1. In2Ga2S3Se in R3m, neutral Se vacancy, 32-atom cell: r2SCAN+D3(BJ) average nearest-neighbor outward relaxation at the defect site -0.144 Å, largest displacement magnitude among host-lattice atoms 0.409 Å
2. L12 ScIr3 in Pm-3m, neutral Sc-on-Ir antisite, 32-atom cell: DFT-r2SCAN average nearest-neighbor outward relaxation at the defect site 0.046 Å, largest displacement magnitude among host-lattice atoms 0.119 Å
3. Hf2Ta2C3N in Pmmm, neutral N-on-C antisite (next to 2 Hf and 4 Ta), 32-atom cell: DFT-r2SCAN average nearest-neighbor outward relaxation at the defect site 0.030 Å, largest displacement magnitude among host-lattice atoms 0.060 Å
4. Ge₃Si₂C₃ in Fmm2, neutral vacant Si site, 64-atom cell: DFT-HSE06 average nearest-neighbor outward relaxation at the defect site 0.034 Å, largest displacement magnitude among host-lattice atoms 1.934 Å
5. SnGe5Se5Te in P3m1, neutral Ge-on-Te antisite, 48-atom cell: DFT-PBEsol average nearest-neighbor outward relaxation at the defect site -0.239 Å, largest displacement magnitude among host-lattice atoms 0.302 Å
6. Bi₄As₂S₃ in P3̄m1, neutral antisite As on the Bi sublattice (3-fold site), 36-atom cell: r2SCAN+D3(BJ) average nearest-neighbor outward relaxation at the defect site -0.318 Å, largest displacement magnitude among host-lattice atoms 0.339 Å
7. CrTa₃ in P4/mmm, neutral vacant Ta site (13-fold site), 32-atom cell: DFT-r2SCAN average nearest-neighbor outward relaxation at the defect site -0.035 Å, largest displacement magnitude among host-lattice atoms 0.152 Å
8. RbFeSe2 in C2/c, neutral Rb vacancy, 32-atom cell: DFT-r2SCAN average nearest-neighbor outward relaxation at the defect site 0.033 Å, largest displacement magnitude among host-lattice atoms 0.177 Å
9. ordered TaW₁.₅Mo₀.₅N₃ in Cm, neutral antisite W on the Ta sublattice (site 2 of 2), 36-atom cell: DFT-r2SCAN average nearest-neighbor outward relaxation at the defect site -0.006 Å, largest displacement magnitude among host-lattice atoms 0.017 Å
10. ordered BaPt₃Sn₀.₅Ge₀.₅ in C2/m, neutral vacant Ba site, 30-atom cell: DFT-r2SCAN average nearest-neighbor outward relaxation at the defect site -0.009 Å, largest displacement magnitude among host-lattice atoms 0.150 Å
11. ScIr2NiB in P4/mmm, neutral B-on-Ni antisite, 30-atom cell: DFT-r2SCAN average nearest-neighbor outward relaxation at the defect site -0.993 Å, largest displacement magnitude among host-lattice atoms 1.010 Å
12. Zr3PdNiCuAl3 in P-6, neutral Zr vacancy, 27-atom cell: DFT-r2SCAN average nearest-neighbor outward relaxation at the defect site -0.029 Å, largest displacement magnitude among host-lattice atoms 0.113 Å
13. InPt₆W in P4/mmm, neutral vacant W site, 32-atom cell: DFT-r2SCAN average nearest-neighbor outward relaxation at the defect site 0.011 Å, largest displacement magnitude among host-lattice atoms 0.067 Å
14. SnCuMgS₄ in Imma, neutral antisite S on the Cu sublattice, 28-atom cell: DFT-r2SCAN (remark: doubtful: the cell, or its vacuum, may be too small for this result) average nearest-neighbor outward relaxation at the defect site 0.304 Å, largest displacement magnitude among host-lattice atoms 0.705 Å
15. ordered In₀.₇₅Al₀.₂₅N in Pm, neutral vacant In site (site 6 of 6), 32-atom cell: DFT-HSE06 average nearest-neighbor outward relaxation at the defect site 0.150 Å, largest displacement magnitude among host-lattice atoms 0.197 Å
16. ordered Ga₀.₅Al₀.₅Te₀.₅Se₀.₅ in P3m1, neutral vacant Al site (site 3 of 4), 48-atom cell: r2SCAN+D3(BJ) average nearest-neighbor outward relaxation at the defect site -0.671 Å, largest displacement magnitude among host-lattice atoms 1.236 Å
17. Al₂Ru₃Nb in P4/mmm, neutral vacant Nb site, 24-atom cell: DFT-r2SCAN average nearest-neighbor outward relaxation at the defect site -0.021 Å, largest displacement magnitude among host-lattice atoms 0.073 Å
18. Y2SSe2 in Immm, neutral Se-on-S antisite, 35-atom cell: DFT-r2SCAN average nearest-neighbor outward relaxation at the defect site 0.062 Å, largest displacement magnitude among host-lattice atoms 0.062 Å
19. ordered InP₀.₆As₀.₂Sb₀.₂ in Cm, neutral vacant P site (site 2 of 3), 30-atom cell: DFT-r2SCAN average nearest-neighbor outward relaxation at the defect site -0.171 Å, largest displacement magnitude among host-lattice atoms 0.869 Å
20. ordered W₀.₅Mo₀.₅Rh in Pmm2, neutral vacant W site, 32-atom cell: DFT-r2SCAN average nearest-neighbor outward relaxation at the defect site -0.034 Å, largest displacement magnitude among host-lattice atoms 0.106 Å
21. Ba2EuNbO6 in I4/m, neutral O vacancy (4-fold site), 30-atom cell: DFT-PBEsol (remark: doubtful: a label or description may not fit the structure that was computed) average nearest-neighbor outward relaxation at the defect site 0.024 Å
22. Ru4IrNiAl4 in P4mm, neutral Ir vacancy, 40-atom cell: DFT-r2SCAN average nearest-neighbor outward relaxation at the defect site -0.135 Å, largest displacement magnitude among host-lattice atoms 0.335 Å
23. Cu₄CoZr in F4̄3m, neutral vacant Co site, 24-atom cell: DFT-r2SCAN average nearest-neighbor outward relaxation at the defect site 0.022 Å, largest displacement magnitude among host-lattice atoms 0.045 Å
24. Ni₅Mn₂Ge in Pbam, neutral vacant Ni site (site 2 of 3), 32-atom cell: DFT-PBEsol average nearest-neighbor outward relaxation at the defect site -0.026 Å, largest displacement magnitude among host-lattice atoms 0.150 Å